yttrium and fluorine co-doped monoclinic HfO2 (P21/c) with cation-site and anion-site dopant fractions of 6.25% and 3.12% respectively, unstressed, disorder represented by a single Hf30Y2O62F2 quasirandom cell by LDA -> mean static permittivity (at fixed strain) 17.1, lowest principal static permittivity (at fixed strain) 14.1, middle principal static permittivity (at fixed strain) 17.9, highest principal static permittivity (at fixed strain) 19.3